First-principles data

r2SCAN meta-GGA run on Ni_Al substitutional defect at the Σ7 (321)[-111] symmetric tilt GB in RuAl (CsCl type), substituting for Al 2.3 Å from the boundary plane, one solute atom per 1.00 nm² (remark: not checked against measurements) finished: segregation energy from a substitutional site in bulk RuAl (negative if bound) = -0.14 eV